DFT results

trigonal Tl3V5O14 in P31m, no. 157
functional: DFT-HSE06
calculated Eg^dir: 2.94 eV
calculated Eg (with SOC): 2.90 eV

K2GeO2 in P212121
functional: DFT-HSE06
calculated Eg^dir: 3.38 eV

K2UTiO6 in C2/m
functional: DFT-r2SCAN
calculated Eg^dir: 2.19 eV

monoclinic Tl2TiO3 in P21/m, no. 11
functional: DFT-HSE06
calculated Eg^dir: 3.12 eV
calculated Eg (with SOC): 2.82 eV

monoclinic Sr3SnTe4 in Cm, no. 8
functional: r2SCAN+rVV10
calculated Eg^dir: 1.34 eV

tetragonal TlScTe2 in I4/mcm, no. 140
functional: DFT-HSE06
calculated Eg^dir: 1.79 eV

trigonal Ag2CeBr6 in P-31m, no. 162
functional: DFT-HSE06
calculated Eg^dir: 1.67 eV

orthorhombic CdAsP in I212121, no. 24
functional: DFT-HSE06
calculated Eg^dir: 1.76 eV
volumetric mass density: 5.05 g/cm^3
energy above the lowest-energy combination of other phases: 38 meV atom⁻¹